{"compound": "Hg3ZnCdSeTe4", "space_group": "Cm", "method": "DFT-PBE", "shortest distance from Se to its first shell of neighbours [Å]": 2.715, "longest distance from Se to its first shell of neighbours [Å]": 2.739}
{"compound": "W3MoSe6Te2", "space_group": "Pm", "method": "PBE+D3(BJ)", "shortest distance from Se to its first shell of neighbours [Å]": 2.533, "longest distance from Se to its first shell of neighbours [Å]": 2.546}
{"compound": "Sn3Ge4SeTe6", "space_group": "Cm", "method": "DFT (r2SCAN)", "shortest distance from Se to its first shell of neighbours [Å]": 2.599, "longest distance from Se to its first shell of neighbours [Å]": 3.334}
{"compound": "MoSSe", "space_group": "Cm", "method": "PBE+D3(BJ)", "shortest distance from Se to its first shell of neighbours [Å]": 2.514, "longest distance from Se to its first shell of neighbours [Å]": 2.531}